Calculated properties

CaBiO3 [P21/c], (001) surface, ending in CaO over CaO, from the bulk band edges by DFT (r2SCAN) -> electron affinity 3.05 eV
InBrF [C2/m] by r2SCAN+rVV10 -> computed energy gap 2.70 eV
C26H36Cd2N2S6 [P-1], (010) surface, ending in 2 H over H, from the bulk band edges by r2SCAN+rVV10 -> electron affinity 1.46 eV
Bi2W2O9 [Pbcn], Sn on Bi's site, in the growth that favours it most by r2SCAN with HSE06 band edges -> defect formation energy at the valence band maximum (q = +1) -1.07 eV, defect formation energy at the valence band maximum (q = 0) 1.40 eV, defect formation energy at the valence band maximum (q = -1) 3.61 eV
Mg2SeS [P3m1], (11-20) surface, ending in Mg2SeS over Mg2SeS, from the bulk band edges by hybrid DFT (HSE06) -> electron affinity 3.04 eV
monoclinic Ti$_3$Ca$_2$O$_8$ [C2/m, No. 12], O$_{i}$ by r2SCAN with HSE06 band edges (remark: further charges may be stable) -> N$_{unpaired}$ (q = +3) 1, N$_{unpaired}$ (q = +2) 0.00, N$_{unpaired}$ (q = 0) 0.00, N$_{unpaired}$ (q = -2) 0.00
Dy2O3 [Ia-3], Si on O's site by r2SCAN with HSE06 band edges -> spectral width of the emission at room temperature (h⁺ capture, initial q = +3) 0.60 eV
chalcopyrite silver gallium diselenide, Ag$_{Ga}$ by hybrid DFT (HSE06) -> ε(0/-1) − E$_v$ 0.45 eV, E$_c$ − ε(0/-1) 0.95 eV, ε(-1/-2) − E$_v$ 0.90 eV, E$_c$ − ε(-1/-2) 0.50 eV
ZrIn [P4/mmm], (101) surface, ending in ZrIn over ZrIn by DFT (r2SCAN) -> Δz of surface Zr (positive away from the slab center) -0.10 Å, Δz of surface In (positive away from the slab center) 0.14 Å
monoclinic SnHgCu$_2$Se$_3$S [Cm, No. 8], Sb$_{Sn}$, under the most favorable growth conditions for the defect by r2SCAN with HSE06 band edges (remark: further charges may be stable) -> defect formation energy at the valence band maximum (q = +1) 0.26 eV
LiTaO2 [P63/mmc], Ta vacancy by hybrid DFT (HSE06) -> ε(-2/-3) − E$_v$ 2.19 eV, E$_c$ − ε(-2/-3) 0.50 eV
tetragonal Sr$_3$BN$_3$ [P4/mmm, No. 123], V$_{B}$ by r2SCAN with HSE06 band edges -> ε(+1/0) − E$_v$ 0.83 eV, E$_c$ − ε(+1/0) 0.50 eV, ε(-2/-3) − E$_v$ 1.26 eV, E$_c$ − ε(-2/-3) 0.07 eV